Compound, Space group, System, Method, Result
chalcopyrite GaAgTe₂, -, -, r²SCAN+rVV10, vibrational free energy (50 K) 20 meV/atom; vibrational free energy (100 K) 12 meV/atom; vibrational free energy (200 K) -17 meV/atom; vibrational free energy (298 K) -58 meV/atom; vibrational free energy (600 K) -227 meV/atom; vibrational free energy (1000 K) -510 meV/atom
tetragonal AlCo₄Mn₃, I4/mmm, -, PBEsol, resistivity at 300 K (a) 33 μΩ cm; resistivity at 300 K (c) 52 μΩ cm
Ca2YNbO6, P21/c, holes, r²SCAN + spin-orbit coupling, Seebeck coefficient at 300 K (doping 1e+18 per cm³) 765 μV/K; Seebeck coefficient at 300 K (doping 1e+19 per cm³) 567 μV/K; Seebeck coefficient at 300 K (doping 1e+20 per cm³) 369 μV/K; Seebeck coefficient at 300 K (doping 1e+21 per cm³) 176 μV/K
orthorhombic NbSr₅N₅, Pbcm, -, r2SCAN, highest phonon frequency 775 cm-1; highest longitudinal phonon frequency at gamma 775 cm-1; mean phonon frequency 263 cm-1; Debye temperature of the mean phonon frequency 505 K; widest phonon gap 111 cm-1; zero point energy 48.9 meV/atom